Simulation summary

According to HSE06, a neutral missing selenium atom (VSe) (next to 1 Sn and 2 Ti) in a sheet of SnTi2ZrSe8 (24-atom cell, from the pure elements) (remark: doubtful: it includes the strain energy of another functional's geometry) has a defect formation energy of 0.91 eV. At the r2SCAN level, a neutral Si-on-Ir antisite in IrNiGe2Si2 (R-3m) (24-atom cell, from the pure elements) shows a defect formation energy of 2.18 eV. According to PET-OMat-S (machine-learned potential), a neutral missing nickel atom (VNi) in Sn2NiCa2 (C2/m) (30-atom cell, from the pure elements) has a defect formation energy of 0.88 eV. According to HSE06, a neutral scandium-on-cobalt antisite defect (ScCo) in cubic Laves phase Co2Sc (24-atom cell, Sc-rich) (remark: doubtful: it includes the strain energy of another functional's geometry) has a defect formation energy of 0.55 eV. At the r2SCAN level, a neutral missing oxygen atom (VO) (site 1 of 3) in La6NO5 (C2/m) (36-atom cell, from the pure elements) shows a defect formation energy of 6.88 eV. According to MACE-MPA-0 (machine-learned potential), a neutral nickel-on-yttrium antisite defect (NiY) in GaNiY (Pnma) (24-atom cell, from the pure elements) has a defect formation energy of 2.09 eV. According to HSE06, a neutral missing gallium atom (VGa) (site 2 of 2) in Ga2AgLiSe4 (I-4) (32-atom cell, from the pure elements) (remark: doubtful: it includes the strain energy of another functional's geometry) has a defect formation energy of 5.54 eV. At the HSE06 level, a neutral Al-on-Nb antisite in NbAuAl2 (P4/mmm) (32-atom cell, from the pure elements) (remark: doubtful: it includes the strain energy of another functional's geometry) shows a defect formation energy of 2.36 eV. According to MS-PBEl, a neutral tellurium-on-boron antisite defect (TeB) in Hf2BTe (R-3m) (28-atom cell, from the pure elements) (remark: doubtful: it includes the strain energy of another functional's geometry) has a defect formation energy of 0.79 eV. At the PBEsol level, neutral boron at an interstitial site (B_i) in AgMg2Ca3 (C2/m) (36-atom cell, from the pure elements) shows a defect formation energy of 1.35 eV. At the r2SCAN+D3(BJ) level, a neutral Se-on-Ga antisite in In3GaTeSe3 (Pmn21) (32-atom cell, from the pure elements) shows a defect formation energy of 1.99 eV. According to LDA, a neutral phosphorus-on-arsenic antisite defect (PAs) (site 2 of 5) in ordered GaP0.375As0.625 (Cm) (32-atom cell, from the pure elements) (remark: doubtful: it includes the strain energy of another functional's geometry) has a defect formation energy of -0.11 eV.